First-principles data

Q: What does r2SCAN give for NbSe$_8$TaY$_2$ (space group C2, No. 5)?
A: The mixing enthalpy with respect to C2/c YNbSe$_4$ and C2/c YTaSe$_4$ is -0.141 meV/atom.